First-principles data

formula; symmetry; method; result
InHfTaO6; P-31c; r2SCAN; "root-mean-square displacement of In along one axis at 298 K 0.064 Å; root-mean-square displacement of Hf along one axis at 298 K 0.067 Å; root-mean-square displacement of Ta along one axis at 298 K 0.061 Å; root-mean-square displacement of O along one axis at 298 K 0.074 Å"
half-Heusler MgPdSb; F4̄3m; r2SCAN; "root-mean-square displacement of Mg along one axis at 298 K 0.102 Å; root-mean-square displacement of Pd along one axis at 298 K 0.092 Å; root-mean-square displacement of Sb along one axis at 298 K 0.083 Å"
SrBON; P2₁/c; r2SCAN; "root-mean-square displacement of Sr along one axis at 298 K 0.086 Å; root-mean-square displacement of B along one axis at 298 K 0.078 Å; root-mean-square displacement of O along one axis at 298 K 0.094 Å; root-mean-square displacement of N along one axis at 298 K 0.086 Å"
Ba2GeN2; Cmce; r2SCAN; "root-mean-square displacement of Ba along one axis at 298 K 0.109 Å; root-mean-square displacement of Ge along one axis at 298 K 0.107 Å; root-mean-square displacement of N along one axis at 298 K 0.122 Å"
epsilon-indium monoselenide; -; r²SCAN+rVV10; "root-mean-square displacement of In along one axis at 298 K 0.125 Å; root-mean-square displacement of Se along one axis at 298 K 0.119 Å"
Ta₇Co₆; R3̄m; r2SCAN; "root-mean-square displacement of Ta along one axis at 298 K 0.062 Å; root-mean-square displacement of Co along one axis at 298 K 0.065 Å"
CaNiSi₂O₆; C2/c; r²SCAN+U; "root-mean-square displacement of Ca along one axis at 298 K 0.084 Å; root-mean-square displacement of Ni along one axis at 298 K 0.066 Å; root-mean-square displacement of Si along one axis at 298 K 0.061 Å; root-mean-square displacement of O along one axis at 298 K 0.078 Å"
K₂S₂O₇ (potassium disulfate); C2/c; r2SCAN; "root-mean-square displacement of K along one axis at 298 K 0.158 Å; root-mean-square displacement of S along one axis at 298 K 0.128 Å; root-mean-square displacement of O along one axis at 298 K 0.162 Å"
MgCdZn₂Se₄; I4̄2m; r²SCAN+rVV10; "root-mean-square displacement of Mg along one axis at 298 K 0.119 Å; root-mean-square displacement of Cd along one axis at 298 K 0.129 Å; root-mean-square displacement of Zn along one axis at 298 K 0.121 Å; root-mean-square displacement of Se along one axis at 298 K 0.107 Å"
atacamite tribasic copper chloride; -; r2SCAN; "root-mean-square displacement of Cu along one axis at 298 K 0.097 Å; root-mean-square displacement of O along one axis at 298 K 0.103 Å; root-mean-square displacement of H along one axis at 298 K 0.160 Å; root-mean-square displacement of Cl along one axis at 298 K 0.121 Å"
Cu₂Ge₃O₈; C2/m; r2SCAN; "root-mean-square displacement of Cu along one axis at 298 K 0.072 Å; root-mean-square displacement of Ge along one axis at 298 K 0.059 Å; root-mean-square displacement of O along one axis at 298 K 0.068 Å"
SrZnCl4; I41/a; r²SCAN+rVV10; "root-mean-square displacement of Sr along one axis at 298 K 0.119 Å; root-mean-square displacement of Zn along one axis at 298 K 0.120 Å; root-mean-square displacement of Cl along one axis at 298 K 0.139 Å"
hexagonal yttria; P3̄m1; r2SCAN; "root-mean-square displacement of Y along one axis at 298 K 0.071 Å; root-mean-square displacement of O along one axis at 298 K 0.087 Å"
AgCuGa₂O₄; P6̄m2; r2SCAN; "root-mean-square displacement of Ag along one axis at 298 K 0.086 Å; root-mean-square displacement of Cu along one axis at 298 K 0.099 Å; root-mean-square displacement of Ga along one axis at 298 K 0.065 Å; root-mean-square displacement of O along one axis at 298 K 0.070 Å"
AlCmO₃; R3̄c; r2SCAN; "root-mean-square displacement of Al along one axis at 298 K 0.057 Å; Cm RMS displacement per Cartesian direction at 298 K 0.068 Å; root-mean-square displacement of O along one axis at 298 K 0.078 Å"
chalcopyrite CuBSe₂; I4̄2d; r2SCAN; "root-mean-square displacement of Cu along one axis at 298 K 0.103 Å; root-mean-square displacement of B along one axis at 298 K 0.082 Å; root-mean-square displacement of Se along one axis at 298 K 0.074 Å"